crystal, symmetry, system, method, remark, result, observed
LuTaS2Se2, -, free-standing 2D crystal, DFT-PBE, -, formation enthalpy -1.2 eV per atom, -
orthorhombic Mg2MnO4, Pbam, -, PBE+U, -, cell parameter a 5.131 Å; unit-cell parameter b 9.078 Å; cell length c 2.932 Å, -
tetragonal GaAlWO6, P-42_1m, +0.5% biaxial strain in the (001) plane, SevenNet-0+D3(BJ) (machine-learned potential), -, strain-induced change in total energy 0.534 meV per atom; mean biaxial stress (tension positive) 1.643 GPa, -
tetragonal Al2Au, I4/mcm, -, DFT (LDA), -, theoretical Eg 0.0 eV, "Al2Au (Fm-3m): band gap = 0 eV (a metal, no gap)"
orthorhombic NbVO4, Cmmm, +0.75% biaxial strain in the (001) plane, DFT-PBEsol, not the ground state, largest on-site spin moment 1.038 μ_B; strain-induced change in total energy 1.290 meV per atom; mean biaxial stress (tension positive) 2.560 GPa, -
Au2CuIn, Pmmm, -, DFT-PBEsol, -, formation enthalpy -0.1 eV per atom, -
trigonal ordered WSe0.5Te1.5, P3m1, at 3 GPa, PBE+D3(BJ), without LO-TO splitting, maximum zone-center phonon frequency (no LO-TO splitting) 280 cm^-1, -
monoclinic Ti2TaNb2N5, C2/m, -, SevenNet-l3i5 (machine-learned potential), -, incompressibility 300 GPa, -